Simulation summary

crystal & system & method & remark & reaction energy for uptake of the ligand [eV] \\
\hline
α-AlF$_3$(01$\bar{1}$2), six-coordinated site & reaction Al* + F* + H2O(g) → Al(OH)* + HF(g) at a top Al atom (originally bonded to 6 F), surface unit cell of 1.92 nm² & RPBE//r2SCAN+rVV10 & not checked against measurements & 0.18 \\
surface-fluorinated monoclinic ZrO$_2$($\bar{1}$11) (F coverage: 18.0 atoms/nm²) & reaction Zr(CH3COO)2* + F* + CH3COOH(g) → Zr(CH3COO)3* + HF(g) at a top Zr atom (originally bonded to 6 F; already out on the surface, 6.4 Å from its lattice site), surface: rebuilt, cell area: 1.33 nm² & rev-vdW-DF2//r2SCAN+rVV10 & not checked against measurements; includes a rearrangement of the surface; the surface has many rebuilt forms, and lower ones may exist; the surface is metastable, as it has a lower form & -0.50 \\
sixfold-coordinated site on GaF$_3$(01$\bar{1}$2) & reaction Ga(acac)* + F* + Hacac(g) → Ga(acac)2* + HF(g) at a top Ga atom (originally bonded to 6 F), surface unit cell of 2.01 nm² & ωB97M-V//r2SCAN+rVV10 & not checked against measurements; a state may be metastable & -0.57 \\